[r2SCAN+rVV10] NiCrO4 (space group P2/c): largest atomic moment = 1.43 μB, magnetisation = 0.00 T, lead of parallel spins over the best other order = -16 meV per magnetic atom
[r2SCAN+rVV10] technetium aluminum silicide (TcAlSi) (space group C2/m, monoclinic): density-of-states mass of the electrons = 1.09 mₑ, electron mass in the lightest direction = 0.42 mₑ, electron mass in the heaviest direction = 1.52 mₑ, electrons' distance to the next band at their edge = 1.32 eV, density-of-states mass of the holes = 1.28 mₑ, hole mass in the lightest direction = 0.33 mₑ
[DFT-r2SCAN] sodium yttrium fluoride (Na3YF6) (space group Pc, monoclinic): density = 3.27 g/cm³, energy above competing phases = 54 meV/atom, cohesive energy = 4.80 eV/atom
[DFT-r2SCAN] palladium telluride (Pd2Te) (space group P4/nmm, tetragonal): width of the hyperbolic range of photon energy = 0.00 eV, chroma C* = 8, lightness L* = 74, redness a* = 7, yellowness b* = 4, least plasma energy over polarisations = 4.51 eV
[DFT-r2SCAN] Ba2Bi2O2S3 (space group C2/m, monoclinic): energy of formation = -1.72 eV per atom
[DFT-r2SCAN] NiPdZn2 intermetallic (space group P4/mmm, tetragonal): density = 9.63 g/cm³, energy above competing phases = 21 meV/atom, cohesive energy = 3.33 eV/atom, states at Fermi level = 0.29 per eV per atom
[DFT-r2SCAN] Li2SrNi2P2 (space group R-3m): lowest optical vibration = 90 cm⁻¹, highest vibration at Γ, without the longitudinal shift = 422 cm⁻¹, root-mean-square frequency of the vibrations = 268 cm⁻¹
[DFT-r2SCAN] LiLuHg6 intermetallic (space group P-6m2, hexagonal): calculated band gap = 0.00 eV
[DFT-r2SCAN] magnesium cadmium zinc phosphide (MgCdZnP2) (space group P2/m, monoclinic): volume = 19.0 Å³ per atom
[r2SCAN, of the electrons alone] LiAu(OH)2 (space group Pccm, orthorhombic): birefringence = 0.510, refractive index = 2.031
[DFT-r2SCAN] thallium bismuth fluoride (TlBiF4) (space group P4/mmm, tetragonal): density = 7.70 g/cm³, energy above competing phases = 39 meV/atom, cohesive energy = 3.67 eV/atom
[isotropic Eliashberg theory in PBEsol] CaPt intermetallic (space group P63/mmc, hexagonal): superconducting temperature by isotropic Eliashberg theory = 0.0 K
[r2SCAN+rVV10] NaSc(SO4)2 (space group P3, trigonal): static permittivity = 7.4
[DFT-PBE] Ti4Ru3Cu2 (space group I4/mmm): lowest plasma frequency of any direction = 2.00 eV, highest plasma frequency of any direction = 3.73 eV, root-mean-square Fermi velocity = 3.42 10⁵ m/s, resistivity times mean free path = 18.8 10⁻¹⁶ Ω m², resistivity times mean free path, along the best axis = 13.8 10⁻¹⁶ Ω m², resistivity times mean free path, along the worst axis = 66.5 10⁻¹⁶ Ω m²
[r2SCAN+rVV10] ordered Li2Ge2Te1.5Se1.5 (space group Cm, monoclinic): volume = 22.6 Å³ per atom
[DFT-r2SCAN] Cs3Tl5 intermetallic (space group C2/c, monoclinic): volume = 44.8 Å³ per atom
[DFT-r2SCAN] LaAl2Ge2 (space group P-3m1): resistivity at 300 K = 24.5 μΩ cm
[DFT-r2SCAN] TiWB4 (space group Immm): density = 8.89 g/cm³, cohesive energy = 6.89 eV/atom, states at Fermi level = 0.305 per eV per atom
[DFT-r2SCAN] Hf6FeBi2 intermetallic (space group P-62m, hexagonal): largest atomic moment = 1.69 μB, magnetisation = 0.08 T, size of the spin polarisation at Fermi level = 18 %, lead of parallel spins over the best other order = 8 meV per magnetic atom
[PET-OMAD, quasi-harmonic to first order (on a structure that the potential relaxed and DFT didn't)] thallium lead antimonide (Tl2PbSb) (space group P4/nmm, tetragonal): mean Grüneisen parameter at 300 K by a learned potential = 1.98
[r2SCAN+rVV10] Li4SeBr2 (space group R3m, rhombohedral): density = 3.08 g/cm³, energy above competing phases = 62 meV/atom, cohesive energy = 3.27 eV/atom
[an independent-particle absorption spectrum (r2SCAN+rVV10, shifted to HSE06's gap)] CsZnAs (space group P63/mmc): birefringence at 589 nm = 0.890, refractive index at 589 nm = 3.14, calculated height of the onset of absorption above the band gap = 0.05 eV
[DFT-r2SCAN] Li2ZnTeSe (space group R3m, rhombohedral): volume = 23.0 Å³ per atom
[r2SCAN with independent particles and HSE06's gap, where absorption reaches 1 per μm] AsPSe3 (space group P3, trigonal), gap: HSE06, wavelength: 589, thickness: 50 (remark: by direct transitions alone, 0.10 eV above the indirect gap): photon energy at which absorption reaches 1 per μm = 1.53 eV